Calculated properties

Q: What does r2SCAN give for monoclinic Pd3BaAs2 (C2/m)?
A: The states at the Fermi level is 0.50 per eV per atom.

Task: estimate the r2SCAN result for hexagonal Al3NiTi2 (P63/mmc).
Answer: states at the Fermi level 0.55 per eV per atom

Task: estimate the r2SCAN result for SrMgAg4Sn2 (R-3m).
Answer: states at the Fermi level 0.25 per eV per atom

Task: estimate the r2SCAN result for Cu2Ag2Au3 (Cmmm).
Answer: states at the Fermi level 0.27 per eV per atom

Task: estimate the r2SCAN result for cubic RhRuVMg (F-43m).
Answer: states at the Fermi level 0.075 per eV per atom

Task: estimate the r2SCAN result for ScIrAs (P-62m).
Answer: states at the Fermi level 0.53 per eV per atom

Q: What does r2SCAN give for orthorhombic Co6MnHf2 (Fmmm)?
A: The states at the Fermi level is 0.63 per eV per atom.

Task: estimate the r2SCAN result for La2Ni3RhAs4 (P-4m2).
Answer: states at the Fermi level 0.40 per eV per atom

Task: estimate the r2SCAN result for hexagonal Ti5Sb3S (P63/mcm).
Answer: states at the Fermi level 0.65 per eV per atom

Task: estimate the r2SCAN result for orthorhombic Rh2Ni5Mn (Pbam).
Answer: states at the Fermi level 1.04 per eV per atom

Q: What does r2SCAN give for orthorhombic Nb2ZrB4 (Immm)?
A: The states at the Fermi level is 0.15 per eV per atom.

Task: estimate the r2SCAN result for rhombohedral AgPt8La3 (R3m).
Answer: states at the Fermi level 0.57 per eV per atom

Q: What does r2SCAN+rVV10 give for tetragonal SnEu2LaN (P4/mmm)?
A: The states at the Fermi level is 0.62 per eV per atom.

Task: estimate the r2SCAN+rVV10 result for Ba5YTe6 (C2/m).
Answer: states at the Fermi level 0.26 per eV per atom

Q: What does r2SCAN give for orthorhombic La4C5 (Pbam)?
A: The states at the Fermi level is 0.46 per eV per atom.

Task: estimate the r2SCAN result for orthorhombic Ag7SeS2F2 (Imm2).
Answer: states at the Fermi level 0.27 per eV per atom

Task: estimate the r2SCAN result for orthorhombic CuNiFeGe2 (Pmma).
Answer: states at the Fermi level 0.39 per eV per atom

Task: estimate the r2SCAN result for Ba3Zn4Ge4 (Immm).
Answer: states at the Fermi level 0.22 per eV per atom

Q: What does r2SCAN give for AgP2 (C2/m)?
A: The states at the Fermi level is 0.051 per eV per atom.

Q: What does r2SCAN give for orthorhombic Mo5VNb6 (Immm)?
A: The states at the Fermi level is 0.64 per eV per atom.

Q: What does r2SCAN give for tetragonal Sn4Au3Ba2Ge (P-4m2)?
A: The states at the Fermi level is 0.44 per eV per atom.

Q: What does r2SCAN give for trigonal Fe8W3Zr (P3m1)?
A: The states at the Fermi level is 0.88 per eV per atom.

Q: What does r2SCAN give for orthorhombic ScCa2O3 (Immm)?
A: The states at the Fermi level is 0.28 per eV per atom.

Q: What does r2SCAN give for tetragonal AuAgNb (P4/nmm)?
A: The states at the Fermi level is 0.36 per eV per atom.

Task: estimate the r2SCAN result for tetragonal Rh5MoV4 (P4/mmm).
Answer: states at the Fermi level 0.82 per eV per atom

Task: estimate the r2SCAN result for Ta2Ru3Pt3 (Pmmm).
Answer: states at the Fermi level 0.41 per eV per atom

Task: estimate the r2SCAN result for cubic TiRhSr2O6 (Fm-3m).
Answer: states at the Fermi level 0.28 per eV per atom

Q: What does r2SCAN give for orthorhombic Au2AgBa3 (Cmmm)?
A: The states at the Fermi level is 0.87 per eV per atom.

Task: estimate the r2SCAN result for monoclinic Ag2NiCa6 (P21/c).
Answer: states at the Fermi level 0.54 per eV per atom

Task: estimate the r2SCAN result for monoclinic Pt2Pd3Fe (P21/m).
Answer: states at the Fermi level 0.78 per eV per atom

Task: estimate the r2SCAN result for Ca3Au7Sn2Ge2 (Imm2).
Answer: states at the Fermi level 0.34 per eV per atom

Q: What does r2SCAN give for DyMn2Si2 (I4/mmm)?
A: The states at the Fermi level is 0.38 per eV per atom.